Computed values

Crystal & Symmetry & System & Functional & Remark & Result & experimental value \\
\hline
K2ClBr & R-3m & - & TPSS & - & formation energy -1.93 eV/atom & - \\
CsF₄H₂K & I422 & - & PET-OMat-S+D3(BJ) (machine-learned potential) & - & volume 16.5 Å³/atom & - \\
ThCr2Si2-type Co₂PrSi₂ & - & - & PET-OMat-S (machine-learned potential) & - & volume 15.7 Å³/atom & - \\
GaS (gallium(II) sulfide) & P-6m2 & - & GGA-PBE & doubtful: it includes the strain energy of another functional's geometry & formation energy -0.64 eV/atom & GaS (P63/mmc): formation enthalpy -209.2 kJ/mol, or -1.084 eV/atom (298.15 K) \\
WGeSiS6 & P2 & - & DFT-LDA & doubtful: it includes the strain energy of another functional's geometry & formation energy -0.20 eV/atom & - \\
MoPtS4 & P-6m2 & - & rVV10 & - & volume 19.3 Å³/atom & - \\
BiGeSbTe₄ & R3m & -0.8% strain applied along the [1-100] axis & DFT-LDA & doubtful & density of states within about 0.2 eV of the Fermi level 0.234 states/eV per atom & - \\
Mg-Tl-Ga compound Mg₁₀TlGa & C2 & - & PBE+D3(BJ) & - & density of states within about 0.4 eV of the Fermi level 0.343 states/eV per atom & - \\
cadmium zinc tin antimonide (CdZnSn₂Sb₄) & Ama2 & - & MACE-MPA-0 (machine-learned potential) & - & shear modulus (Hill average) 10.23 GPa; Young's modulus (Hill average) 28.22 GPa; highest zone-centre vibration of the computed cell 190.3 cm⁻¹; energy relative to the I-4 order 20.51 meV/atom; Poisson's ratio (Hill average) 0.379; longitudinal speed of sound in a polycrystal 3.095 km/s & - \\
TaNbC2 & P-6m2 & -1.6% biaxial strain in the (0001) plane & GGA-PBE & - & volume 11.3 Å³/atom & - \\
hexagonal GST-147 & P-3m1 & - & rev-vdW-DF2 & - & lattice constant a 4.304 Å; lattice constant c 23.65 Å; density 6.357 g/cm³; mean distance to the nearest neighbour 3.033 Å & a = 4.21, c = 23.65 Å (hexagonal), density 6.503 g/cm³ (trigonal, calculated from lattice parameters) \\
titanium dioxide-II & Pbcn & - & GW (G0W0@PBE) & - & calculated smallest direct gap 4.188 eV & TiO2 (anatase, I41/amd): smallest direct gap 3.5 eV \\